Simulation summary

At the r2SCAN+rVV10 level, the band of the bend of CH bonded to two C and Hf (mixed with the rock of CH3 bonded to N; the 3rd highest in wavenumber of 6 such; 2 modes per cell) at the reacting site after the step Si-H* + HfCp(NMe2)3 → Si-Hf(C5H5)(NMe2)2* + HNMe2 on Si(100)-(2×1), with one H on each dimer atom (1.2 nm² cell) (remark: not checked against measurements; this method's intensities are noisy on Si and Ge, and weak ones by twofold or more; the product may have lower forms) shows an infrared intensity (per cell, field normal to the surface) of 0.2 km/mol.

According to PBEsol, the band of the antisymmetric deformation of SiH3 bonded to O (2 modes per cell) at the reacting site after the step O-H* + SiH3(NiPr2) → O-SiH3* + HNiPr2 on (101) surface of α-cristobalite SiO2 with 4.9 Q³ silanols/nm² (cell area 1.6 nm²) (remark: not checked against measurements; the product may have lower forms; rough, from few k-points) has an infrared intensity (per cell, summed over both in-plane directions) of 120 km/mol.